bare TiN(100), reaction [C2H4S2]H* + MoO2Cl2 → [C2H4S2]MoO2Cl* + HCl at a full inhibitor layer of 1,2-ethanedithiol (bound by ethanedithiol → C2H5S2* + ½ H2; 3.4 per nm²), 1.78 nm² cell by r2SCAN+rVV10 (remark: an unconfirmed saddle; the reference layer relaxed to a lower form) => atoms-in-molecules (AIM) charge of the reacting S atom at the transition state -0.50 e, atoms-in-molecules (AIM) charge of the reacting H atom at the transition state 0.35 e, atoms-in-molecules (AIM) charge of the reacting Mo atom at the transition state 2.20 e, atoms-in-molecules (AIM) charge of the reacting Cl atom at the transition state -0.48 e